monoclinic In3GaAl4SbAs7 [Pm] was studied in LDA (remark: doubtful: it includes the strain energy of another functional's geometry), where its mixing energy relative to In3GaAl4Sb8 and In3GaAl4As8 in the Pm structure equals 19.45 meV atom⁻¹.
monoclinic In3GaAl4Sb3As5 [Pm] was studied in PBEsol, where its mixing energy relative to In3GaAl4Sb8 and In3GaAl4As8 in the Pm structure equals 19.26 meV atom⁻¹.